## C7H4F2Se (space group P21/m)
r2SCAN+D3(BJ) results
remark: doubtful
hole mass (harmonic mean over directions): 7.008 m_e

## C18H10Cl2O2S2 (space group P-1), pressure: 1 GPa
LDA results
remark: doubtful
hole mass (harmonic mean over directions): 4.619 m_e

## CdAuF5 (space group P-1), (001) in-plane biaxial strain of -0.75%
HSE06 results
remark: doubtful
hole mass (harmonic mean over directions): 2.020 m_e

## KLaSn2O6 (space group P4/mmm)
TPSS results
remark: doubtful
hole mass (harmonic mean over directions): 1.991 m_e

## CsGeO6Cl (space group P312)
LDA results
remark: doubtful
hole mass (harmonic mean over directions): 5.138 m_e

## ordered Ga0.25Al0.75Sb0.25P0.25As0.5 (space group Imm2), Imm2-ordered, unlike-pair fraction 100%
PBEsol results
hole mass (harmonic mean over directions): 0.203 m_e
shear modulus (Hill average): 38.25 GPa
Young's modulus (Hill average): 96.83 GPa
highest zone-centre vibration of the computed cell: 383.9 cm⁻¹
energy relative to the Amm2 order: 8.643 meV/atom
Poisson's ratio (Hill average): 0.266

## Ca3YNP2 (space group Immm)
r²SCAN results
hole mass (harmonic mean over directions): 0.308 m_e

## alpha-AgGaO2 (space group R-3m)
GLLB-SC results
hole mass (harmonic mean over directions): 0.901 m_e